Simulation summary

CsKSbH (space group P3m1) | BEEF-vdW (remark: without LO-TO splitting) | highest zone-center phonon frequency 1644 cm-1
Ag2BiAsO6 (space group C2) | PET-OMat-S (machine-learned potential) (remark: without LO-TO splitting) | highest zone-center phonon frequency 591 cm-1
YGe2 (yttrium germanide) (space group P2_1/m) | GGA-PBEsol | volume 20.7 Å³/atom
SrClBr (space group P4/nmm) | GGA-PBEsol | volume 29.9 Å³/atom
Ti2GaN (titanium gallium nitride) (space group R-3m), at 5 GPa | HSE | lowest optical phonon at the zone centre (negative if imaginary) 140.9 cm⁻¹
ScAlN2 (space group Pmc21) | RS-DDH | calculated smallest direct gap 3.381 eV
intermetallic Co3Ag2Ni3 (space group P3m1) | EAM (force field) | elastic constant C44 37.00 GPa | Poisson's ratio (Hill average) 0.350 | longitudinal speed of sound in a polycrystal 4.539 km/s | transverse speed of sound in a polycrystal 2.179 km/s | elastic Debye temperature 311.9 K
magnesium selenate (MgSeO4) (space group Cmcm) | BLYP (remark: doubtful: it includes the strain energy of another functional's geometry) | formation energy -1.38 eV/atom; vs experimental value: MgSeO4 (phase not stated): formation enthalpy -968.51 kJ/mol (298 K)
Au4AgIn (space group C2/m) | LDA | volume 17.2 Å³/atom
SnGe4Si (space group P3m1) | PET-OMAD-S (machine-learned potential) | shear modulus (Hill average) 32.00 GPa | Young's modulus (Hill average) 81.77 GPa | elastic constant C11 108.6 GPa | elastic constant C12 37.85 GPa | elastic constant C13 34.70 GPa | elastic constant C33 119.8 GPa
Pb6SSe5 (space group C2/m) | HSE | volume 28.9 Å³/atom
WHfS3Se (space group P3m1) | r2SCAN+rVV10 | density 7.178 g/cm³ | mean distance to the nearest neighbour 2.497 Å | lattice constant a 3.474 Å | lattice constant c 11.90 Å | mean distance from the W site to its 6 nearest neighbours 2.506 Å